Computed values

PBEsol on HSE06 geometries run on β-Si₃N₄, iridium incorporated on the silicon sublattice (Ir_{Si}), charge -2, spin 1/2, about C1 symmetry, nucleus: Si with 4 N at 1.64 to 1.76 Å, 3.12 Å from the atom with the most spin (remark: the ground state is unsure; the isotropic part lacks core polarization) finished: ²⁹Si isotropic hf coupling (Axx + Ayy + Azz)/3 = 5.53 MHz, ²⁹Si anisotropic HFCC A_aniso (A∥ = A_iso + 2A_aniso) = -1.31 MHz
r²SCAN on HSE06 geometries run on diamond cubic Si (Fd-3m), Au on Si's site next to interstitial Na, charge -1, spin 1/2, about C1 symmetry, nucleus: Si with 4 Si at 2.36 to 2.37 Å, 3.84 Å from the atom with the most spin (remark: the isotropic part lacks core polarization) finished: ²⁹Si isotropic hf coupling (Axx + Ayy + Azz)/3 = -30.3 MHz, ²⁹Si anisotropic HFCC A_aniso (A∥ = A_iso + 2A_aniso) = -4.16 MHz
PBEsol on HSE06 geometries run on 3C-SiC (F4̄3m), phosphorus-vacancy pair (P_{Si}–V_{Si}), 3C polytype, charge -1, spin 1, about Cs symmetry, nucleus: Si with 4 C at 1.83 to 1.91 Å, 3.66 Å from the atom with the most spin, mean of 2 alike (remark: the isotropic part lacks core polarization) finished: ²⁹Si isotropic hf coupling (Axx + Ayy + Azz)/3 = 8.00 MHz, ²⁹Si anisotropic HFCC A_aniso (A∥ = A_iso + 2A_aniso) = -0.42 MHz
DD-PBE0 on HSE06 geometries run on hafnon (HfSiO₄), boron-vacancy pair (B_{Si}–V_{O}), charge +2, spin 1/2, about Cs symmetry, nucleus: Si with 4 O at 1.62 to 1.63 Å, 3.34 Å from the atom with the most spin, mean of 2 alike (remark: the isotropic part lacks core polarization) finished: ²⁹Si isotropic hf coupling (Axx + Ayy + Azz)/3 = 2.30 MHz, ²⁹Si anisotropic HFCC A_aniso (A∥ = A_iso + 2A_aniso) = -0.34 MHz
PBEsol on HSE06 geometries run on α-quartz SiO₂, carbon-sodium pair (C_{Si}–Naᵢ), charge 0, spin 1/2, about C1 symmetry, nucleus: Si with 4 O at 1.61 to 1.62 Å, 2.9 Å from the atom with the most spin (remark: the isotropic part lacks core polarization) finished: ²⁹Si isotropic hf coupling (Axx + Ayy + Azz)/3 = -60.1 MHz, ²⁹Si anisotropic HFCC A_aniso (A∥ = A_iso + 2A_aniso) = -3.98 MHz
HSE06 hybrid DFT run on zircon (ZrSiO₄), phosphorus-vacancy pair (P_{Si}–V_{Si}), charge 0, spin 1/2, about Cs symmetry, nucleus: Si with 4 O at 1.62 to 1.64 Å, 3.38 Å from the atom with the most spin (remark: the isotropic part lacks core polarization) finished: ²⁹Si isotropic hf coupling (Axx + Ayy + Azz)/3 = 0.24 MHz, ²⁹Si anisotropic HFCC A_aniso (A∥ = A_iso + 2A_aniso) = -0.38 MHz